Computed values

According to transition-state theory on r2SCAN+rVV10 (no better than guessing on published processes), the initial uptake of bis(cyclopentadienyl)dihydridomolybdenum with no inhibitor on clean Cu(111) surface versus an a-SiO₂ surface with 4.1 OH groups per nm² (10 Pa precursor partial pressure) (remark: this method missed its lab check on sticking probabilities; first steps on ideal surfaces, not a film's selectivity; one patch of a glass that a learned potential made; the limits are for a further step that takes 1 s or no time; the slab has a lower form; this approach missed its lab check on selectivity; uptake on Cu(111) may be too high; uptake on SiO2 may be too high) has a lower limit of log10 of the uptake rate on Cu(111) over that on SiO2 (150 °C) of 0.0, a lower limit of log10 of the uptake rate on Cu(111) over that on SiO2 (250 °C) of 4.7, a upper limit of log10 of the uptake rate on Cu(111) over that on SiO2 (150 °C) of 7.5 and a upper limit of log10 of the uptake rate on Cu(111) over that on SiO2 (250 °C) of 6.9.